Formula & Space group & System & Method & Remark & Result \\
\hline
AuAl2 & No. 225 & fluorite-type structure, in tension along [110], other stresses relaxed & r²SCAN & - & minimum eigenvalue of the acoustic tensor at 15% tensile strain 10.9 GPa \\
alpha-Al2O3 & - & H-Mg pair (H_i–Mg_Al), charge 0, atom: Mg with 6 O at 1.87 to 2.22 Å and 1 H at 1.97 Å, part of the defect & PBEsol ΔSCF on r²SCAN geometries & such values missed their lab check, which had only other elements; the frozen core may make Mg's shifts 10 to 20% too large & Mg 2p XPS chemical shift vs. Mg on the Al site (q = -1) 0.75 eV \\